DFT (r2SCAN) run on Ca2MgPt4Ge3 in P-4m2 finished: mean atomic volume = 19 Å³ per atom
DFT (r2SCAN) run on Mg4AgGa5 in P4/mmm (remark: metallic, and in good metals electrons carry most of the heat) finished: Pugh's ductility index (B/G) = 2.60, longitudinal sound velocity = 4.23 km/s, shear-wave speed cs = 2.14 km/s, average sound velocity = 2.39 km/s, Debye temperature θD = 272 K, glass limit of κ_lat = 0.69 W m-1 K-1
hybrid DFT (HSE06) run on NiIrF6 in R-3 finished: calculated bandgap energy = 2.1 eV
DFT (r2SCAN) run on Nb5Si4 in P63/mcm finished: orbital-resolved DOS at EF for Nb 4d (eV⁻¹ per Nb atom) = 0.67, orbital-resolved DOS at EF for Si 3p (eV⁻¹ per Si atom) = 0.11
r2SCAN+U run on Rb2FeCl2F2 in C2/m finished: hole effective mass along b = 10 mₑ
DFT (r2SCAN) run on Ca2Ag3AlSn4 in P-4m2 finished: reflectance dip wavelength = 620 nm, reflectivity at the dip wavelength = 47 %
r2SCAN+U run on FrEuI3 in Cmcm finished: mean Eu spin magnetic moment including the spin polarization it induces = 6.95 μB
r2SCAN+U run on MnRhO4 in I41md finished: bulk modulus B0 = 241 GPa
DFT (r2SCAN) run on ordered Y2Mg0.5Zn0.5Ag in R-3m finished: DOS at EF = 0.84 per eV per atom
DFT (r2SCAN) run on VW4Cr in P4/mmm finished: ε2 at 0.5 eV excluding the intraband (Drude) term = 25, ε2 at 0.75 eV excluding the intraband (Drude) term = 28, ε2 at 1 eV excluding the intraband (Drude) term = 38, ε2 at 1.25 eV excluding the intraband (Drude) term = 38, ε2 at 1.5 eV excluding the intraband (Drude) term = 34, ε2 at 2 eV excluding the intraband (Drude) term = 28
DFT (r2SCAN) run on Sc7As2Te2 in Imm2 (remark: metallic, and in good metals electrons carry most of the heat) finished: Pugh's ductility index (B/G) = 1.71, longitudinal sound velocity = 5.35 km/s, shear-wave speed cs = 3.06 km/s, average sound velocity = 3.40 km/s, Debye temperature θD = 361 K, glass limit of κ_lat = 0.81 W m-1 K-1
DFT (r2SCAN) run on CaY2AlN in P4/mmm finished: bulk modulus B0 = 81 GPa